First-principles data

* dissociation of [TaO(C3H2O4)(OH)2(H2O)]⁻ into [TaO(C3H2O4)(OH)3]²⁻ and H⁺ in water, ligand, in any protonation state: malonate: DLPNO-CCSD(T)/CBS//B3LYP-D4 plus ωB97M-V/SMD solvation with no outer waters and a literature proton hydration energy (remark: the same calculation in ωB97M-V/SMD missed its lab check; the method's mean absolute error on like measurements is 4.4 log units) negative base-10 logarithm of the acid dissociation constant at 25 °C 9.7
* 5-atom nickel cluster on the (111) surface of iridium, lowest-energy structure lying parallel to the surface: r²SCAN+rVV10 r_min(Ni-Ni) within the cluster 2.44 Å, shortest distance to a surface Ir atom 2.42 Å, cluster net charge from Bader analysis 0.97 e, cluster net spin magnetic moment from Hirshfeld analysis 4.2 μ_B, energy to detach the cluster from the support with its shape held frozen (positive if bound) 12.52 eV
* Si, Mg at an interstitial site (Mg_i), charge +1, spin 1/2, about Td symmetry, nucleus: Si with 4 Si at 2.36 Å, 7.09 Å from the atom with the most spin, mean of 4 alike: HSE06 hybrid DFT (remark: probably depends on the cell's size; sensitive to the k-mesh; rough, as it's sensitive to the k-mesh; the isotropic part lacks core polarization) ²⁹Si HFC Axx (principal value of smallest magnitude) -8.27 MHz, ²⁹Si A-tensor principal component of second-largest magnitude -8.27 MHz, largest-magnitude principal value of the ²⁹Si hyperfine tensor -8.47 MHz
* amorphous In-Ga-Zn-O (In:Ga:Zn = 3:2:1), O atom (bonded to 1 In and 2 Ga; 2.43 Å from the defect) at an O vacancy holding two H (charge +2; as one H on metal and a hydroxyl; the missing O was bonded to 1 In, 1 Ga and 1 Zn; nearest metals Zn at 1.9 Å, Ga at 1.9 Å, In at 2.3 Å, Ga at 3.3 Å and In at 3.7 Å): r2SCAN meta-GGA (remark: not checked against measurements; a learned potential made the glass; without the cell's charged background, about 0.2 eV higher per unit of positive charge; with the core hole its sign may differ) O 1s binding energy shift in the initial-state approximation, relative to the O mean in the pristine film 0.66 eV, defect-induced initial-state shift in the O 1s binding energy of the same atom 0.46 eV
* HfZrO4 in Pc, Si on Hf's site next to Si on Hf's site, polar orthorhombic phase, Hf and Zr in alternate (001) planes, charge +1, spin 1/2, about C1 symmetry, nucleus: O with 1 Si at 1.81 Å and 2 Zr at 2.33 to 2.66 Å, with the most spin: PBEsol on HSE06 geometries (remark: a lower, rearranged state exists) isotropic hyperfine parameter a for ¹⁷O -28.4 MHz, anisotropic part b of the ¹⁷O hyperfine interaction (A∥ = a_iso + 2b) -90.2 MHz, nuclear quadrupole coupling constant of ¹⁷O -7.25 MHz, net unpaired spin inside the atomic Voronoi polyhedron 0.577 electrons
* gaseous Sb(tBu)Cl2, name: (tert-butyl)dichloroantimony: r²SCAN-D4//ωB97X-D3(BJ) (remark: not checked against measurements) first vertical ionization energy 8.70 eV, first adiabatic ionization energy 8.15 eV, EA_ad 1.52 eV, anion vertical electron detachment energy (VEDE) 2.94 eV
* porous OSG low-k dielectric (SiCOH) with Si:CH3 = 3:2 (represented by Si27C18O45H54), reaction Si-CH3 + H2S → Si-SH + CH4 of one molecule with one Si-CH3 bond, single typical site: bond length 1.84 Å, Si under attack with 3 O and 1 C neighbors, departing C with 3 H and 1 Si neighbors and angles to the bond of 110°, 111° and 111°: r²SCAN+rVV10 (remark: this method missed its lab check on reaction energies; the glass is a bond-switching model) Gibbs free energy of reaction at 25 °C with the byproduct released to the gas phase and each gas at 1 bar -0.53 eV, Gibbs free energy of reaction at 400 °C with the byproduct released to the gas phase and each gas at 1 bar -0.48 eV, Gibbs free energy of reaction at 900 °C with the byproduct released to the gas phase and each gas at 1 bar -0.40 eV
* bare Ag(111), ordered monolayer of the carboxylic acid C13H23F3O2 (R-COOH → RCOO* + ½ H2, R = 12,12,12-trifluorododecyl), 3.47 molecules per nm², 1 per cell: r²SCAN+rVV10 on rev-vdW-DF2 geometries (remark: not checked against measurements) grafting energy per molecule from the vapour onto the ungrafted surface (favourable when negative) -1.43 eV, substrate workfunction (WF) before SAM deposition 4.56 eV
* bare Mo(110), ordered monolayer of the sulfonic acid C10H5F17O3S (R-SO3H → RSO3* + ½ H2, R = 1H,1H,2H,2H-perfluorodecyl), 2.86 molecules per nm², 1 per cell: optB88-vdW on rev-vdW-DF2 geometries (remark: this kind of calculation missed its lab check; such changes were mostly too negative; noisy by about 0.05 eV) coating-induced work function change -1.55 eV
* (101) surface of α-cristobalite SiO2 with 4.9 Q³ silanols/nm², band of the rock of CH2 bonded to C and Mo (one mode per cell) at the reacting site after the step O-MoCl4* + AlEt3 → O-MoEtCl3* + AlEt2Cl (earlier: MoCl5 binds at O-H and loses Cl as HCl), 1.6 nm² per periodic cell: r²SCAN+rVV10 (remark: the product may have lower forms) weight of the assigned motion in the band 78 %
* AlN, complex of a C-on-N substitution and H at an interstitial site (C_N–H_i), charge +4, C1 symmetry, atom: the defect's H, with 1 C as neighbours: r2SCAN meta-GGA (remark: the structure may be metastable in r2SCAN) on-site force constant along the stiffest axis (all other atoms fixed) 34.9 eV/Å², self-force constant along the middle principal axis with the rest of the lattice frozen 6.13 eV/Å², minimum principal value of the onsite force-constant tensor Φii (all other atoms clamped) 4.26 eV/Å², harmonic ZPE(H) − ZPE(D) 96 meV
* gaseous AlCl2(NiPr2), name: dichloro(diisopropylamido)aluminium: binary-encounter-Bethe (BEB) theory on G0W0 levels//ωB97X-D3(BJ) (remark: this method missed its lab check) maximum total electron-impact ionization cross section 29.1 Å²
* TiAl in No. 123, Cl bound to the Ti vacancy, 4 Ti and 4 Al around Cl, with one Al hop giving V_Al + Al_Ti: r²SCAN+rVV10 on rescaled r²SCAN geometries (remark: not checked against measurements; run without spin, though r2SCAN would give the crystal moments) binding energy Eb between the vacancy and the Cl interstitial (zero-point vibrations omitted, positive if binding is favourable) 2.64 eV, zero-point-corrected vacancy binding energy E_bind of interstitial Cl (ZPE from r2SCAN, positive when binding is favorable) 2.66 eV
* Ru(0001), with a full layer of H in fcc hollows, recoil ejection of Ru from the surface, surface-normal outward recoil, Ru with 9 Ru-Ru / 3 Ru-H bonds to the surface, 1.04 Å below the topmost atom, lateral cell 1.01 nm², 0 K: r2SCAN meta-GGA mean d_Ru-Ru to the surface prior to the kick 2.67 Å, mean length of its Ru–H bonds with the surface prior to the kick 1.87 Å, Bader charge on the kicked Ru atom before the kick 0.18 e, mean Bader charge ⟨q_H⟩ of its bonding partners before the recoil -0.21 e, mean Bader charge ⟨q_Ru⟩ of its bonding partners before the recoil 0.13 e
* 3C-SiC in No. 216, complex of an Al-on-Si substitution and a B-on-C substitution (Al_Si–B_C), 3C polytype, charge -1, spin 1/2, about C3v symmetry, nucleus: Si with 4 C at 1.87 to 1.89 Å, 4.66 Å from the atom with the most spin, mean of 3 alike: HSE06 hybrid DFT net unpaired spin inside the atomic Voronoi polyhedron 0.006 electrons, local s-channel spin population (PAW-sphere projection) 0.001 electrons, net p-electron spin within the atom's projector augmented-wave sphere 0.003 electrons, integrated d spin density inside the atomic PAW sphere 0.001 electrons
* gaseous SnH2(OH)2, name: dihydridodihydroxotin: G0W0@ωB97X-D3(BJ)//ωB97X-D3(BJ) (remark: not checked against measurements) binding energy of occupied level 8 counted down from the HOMO, degenerate levels counted once 18.2 eV, binding energy of occupied level 9 counted down from the HOMO, degenerate levels counted once 30.3 eV